r2SCAN+rVV10 gives CO on graphite(0001) (molecular adsorbate, areal density 0.77 nm⁻²) a closest nonbonded C···C contact between adsorbate and surface of 3.23 Å and a largest change in C-O bond length on adsorption of 0.001 Å.